DFT results

With r2SCAN+rVV10//rev-vdW-DF2, we obtain for the reaction Ru(EtCp)2* → Ru(cyclo[C(CHCH3)CHCHCHCH])(EtCp)* + H* on Ru(0001) precovered with 7.5 CO per nm² (1.59 nm² cell) (remark: the same calculation in rev-vdW-DF2 missed its lab check on clean surfaces' barriers) an energy barrier for the surface reaction from the adsorbed initial state of 0.46 eV and a ΔE_a,app (covered − clean), with gas-phase reference states of -0.30 eV.

With RPBE//r2SCAN+rVV10, we obtain for the reaction O-GaEt2* + N2O → O-GaEt(OEt)* + N2 (oxidant's insertion; following O-H* + GaEt3 → O-GaEt2* + C2H6; the grafted Ga is bonded to one O and one OH of the surface) on (010)-oriented β-Ga2O3 with a hydroxylated surface, 5.8 terminal and 5.8 bridge-bonded OH per nm² (1.37 nm² cell) (remark: not checked against measurements) a barrier height referenced to the adsorbed state of 1.86 eV, a saddle-point energy relative to the separated reactants of 2.16 eV, a reverse reaction barrier relative to the adsorbed product state of 4.84 eV and an overall activation energy, largest rise from any state to a later one, with desorption included of 2.16 eV.